Simulation summary

Q: What does LAK ΔSCF on r²SCAN geometries give for the mean line of the regular Al atoms 3 to 5.5 Å from the metal in the amorphous Al2O3 in a stack of amorphous Al2O3 between TaN(001) electrodes with 4.8 more O per nm² (remark: one small model of the interface; the stack has a lower, rebuilt form; the oxide's binding energies are probably too high)?
A: The Al 2p core-level binding energy referenced to EF and calibrated against one experimental peak is 75.50 eV.

Q: What does harmonic transition-state theory on optB88-vdW//rev-vdW-DF2 give for the reaction CH3N(CH)CH2CN(CH3)CH3* + O* → CH3N(C)CH2CN(CH3)CH3* + OH* on Ni(111) (remark: the same calculation in rev-vdW-DF2 missed its lab check on barriers; a lower path, on which other bonds change too, may exist)?
A: The log10 of the forward rate constant in s⁻¹ at 200 °C, per site at unit coverages is 2.7, the log10 of the forward rate constant in s⁻¹ at 300 °C, per site at unit coverages is 4.7, the log10 of the forward rate constant in s⁻¹ at 400 °C, per site at unit coverages is 6.0 and the log10(k_rev/s⁻¹) at 300 °C, per site at unit coverages is 1.4.

Task: estimate the rev-vdW-DF2 result for CH3C(CH)CHC(CH3)CH2O adsorbed on Ru(0001).
Answer: adsorbate net charge from Bader charge analysis -1.06 e, ΔΦ upon adsorption (1 adsorbate per 1.02 nm²) -1.10 eV and highest harmonic vibrational frequency of the adsorbate 2997 cm^-1

Task: estimate the r²SCAN+rVV10 result for an O atom (in C3H7O; bonded to C, and to Si of the surface) of reacted acetone (turned into C3H7O (with H from the slab, on Si)) on OH/H-terminated Si(100)-(2×1) (one of each per dimer, all OH on the same side of the dimer row) (coverage 0.85 per nm²) (remark: other products may be lower).
Answer: d(O–C) 1.44 angstrom, adsorbate–surface O–Si bond length 1.65 angstrom and height relative to the topmost heavy atom of the surface before adsorption 0.1 angstrom